{"formula": "monoclinic GdSiBO5", "sg": "#14", "xc": "DFT-r2SCAN", "E_hull (compound itself excluded from the hull) [meV atom⁻¹]": 61, "E_coh per atom [eV per atom]": 6.78}
{"formula": "In4GaN5", "sg": "P21", "xc": "r2SCAN+rVV10", "E_hull (compound itself excluded from the hull) [meV atom⁻¹]": 15}
{"formula": "rhombohedral LuCuZn2Te4", "sg": "#160", "xc": "r2SCAN+rVV10", "E_hull (compound itself excluded from the hull) [meV atom⁻¹]": 28}
{"formula": "monoclinic Sr2ZrNbO6", "sg": "#12", "xc": "DFT-r2SCAN", "E_hull (compound itself excluded from the hull) [meV atom⁻¹]": 33}